DFT results

formula, space group, functional, lowest zone-center optical phonon frequency (negative if imaginary) [cm^-1]
ZnSiSe, P3m1, HSE06 hybrid DFT, 79.19
Ti3NbC2N2, #166, PET-OMAD-S (machine-learned potential), 147.6
Ti3GaVSe8, #160, PET-OMat-S (machine-learned potential), 83.09
Fe3Co3Ni2, #69, DFT (PBEsol), 123.4